ordered InSe0.5S0.5 (R3m) by SevenNet-0+D3(BJ) (machine-learned potential) → cell volume per atom 27.7 Å3/atom
Al2Zn (I4/mcm), at 9 GPa by GGA-PBEsol → calculated band gap Eg 0.00 eV
HfS2 (hafnium sulfide) (P-3m1), at the lattice parameters of HfSe2 by rev-vdW-DF2 → calculated band gap Eg 1.32 eV; vs measured: HfS2 (P-3m1): band gap 1.96 eV (n-type)
ZrSe2 (zirconium selenide) (P-3m1) by r2SCAN+rVV10 → elastic tensor component C33 37.73 GPa, elastic tensor component C44 11.24 GPa, Voigt-Reuss-Hill Poisson ratio ν_VRH 0.217
ZrTaNb2N4 (zirconium tantalum niobium nitride) (Pmm2), biaxial ε∥ = -3%, (001) plane by PET-MAD-S 1.6 (machine-learned potential) → cell volume per atom 10.5 Å3/atom
ordered Cd0.5Zn0.5Se (P3m1) by DFT-LDA → reciprocal of the direction-averaged inverse hole effective mass 0.205 mₑ
delta-MoN (P63mc), biaxial ε∥ = +2%, (0001) plane by rSCAN (remark: doubtful: the average over energy may be far from the value at the Fermi level itself, and can even change the other way) → N(E) within ~0.4 eV of EF 0.371 states/eV per atom
BaTaO3 (barium tantalum oxide) (Pm-3m), +2% biaxial strain in (111), no Poisson relaxation by r²SCAN → mean nearest-neighbor separation 2.243 angstrom, shortest Ta nearest-neighbour distance 2.075 angstrom, longest Ta–neighbour distance in the first coordination sphere 2.075 angstrom
Sc2GaPAs2 (P-6m2) by r²SCAN (remark: doubtful: it includes the strain energy of another functional's geometry) → E_f -0.67 eV atom⁻¹
ZrPtSi (zirconium platinum silicide) (F-43m), biaxial ε∥ = -1%, (001) plane by DFT-LDA → E(ε) − E(0) 2.763 meV atom⁻¹, average in-plane stress (σxx + σyy)/2 (tensile > 0) -2.355 GPa
Si (C2/m), biaxial ε∥ = +0.8%, (001) plane by r2SCANh (remark: doubtful: the step to a band edge, which was taken from another method's bands, may not hold here) → calculated direct gap Eg,dir 1.030 eV; vs measured: unstrained Si (Fd-3m): smallest direct gap 3.37 eV (298 K)
Mn-Fe-Ni compound MnFe2Ni9 (Cmmm) by MACE-MPA-0 (machine-learned potential) → cell volume per atom 11.3 Å3/atom